DFT results

splitting of chemisorbed TaHCl4 into adsorbed TaCl4 and a hydrogen adatom on Al-terminated Al3Ta(110)
functional: harmonic transition-state theory on optB88-vdW//rev-vdW-DF2
remark: the same calculation in rev-vdW-DF2 missed its lab check on barriers; the program warned about an electronic state
log10 of the reverse reaction rate per site in s⁻¹ at unit coverages and 300 °C: 8.9

amorphous phase of In-Ga-Zn-O with 1:3:6 cation stoichiometry, O atom (bonded to 2 In and 2 Zn; 2.76 Å from the defect) at an O vacancy (charge +2; the missing O was bonded to 1 In and 2 Zn; nearest metals In at 2.3 Å, Zn at 2.6 Å, Zn at 2.9 Å, Zn at 2.9 Å and Zn at 3.1 Å)
functional: r2SCAN meta-GGA
remark: not checked against measurements; a learned potential made the glass; without the cell's charged background, about 0.2 eV higher per unit of positive charge; with the core hole its sign may differ
initial-state O 1s core-level binding energy shift relative to the O average in the defect-free film: 0.31 eV
initial-state ΔBE(O 1s) vs. the same atom without the defect: 0.42 eV

Cl-covered Cu(100) at a coverage of 7.9 Cl atoms/nm², starting from the clean surface, reaction HCl(g) → Cl(surface) + 1/2 H2(g), simulation cell with a 1.01 nm² cross-section parallel to the surface
functional: r²SCAN+rVV10
remark: this method missed its lab check
mean energy of reaction for building up this coverage from zero: -1.46 eV

free pair of neutral titanium and lanthanum atoms, pair energy minus the sum of the isolated-atom energies, lowest state found
functional: scalar-relativistic CCSD(T)
remark: not checked against measurements
interaction energy at a separation of 0.4 Å: 3741.7 eV
interaction energy at a separation of 0.45 Å: 2715.2 eV
interaction energy at a separation of 0.5 Å: 1969.5 eV
interaction energy at a separation of 0.6 Å: 1068.2 eV
interaction energy at a separation of 0.7 Å: 626.9 eV
interaction energy at a separation of 0.8 Å: 394.6 eV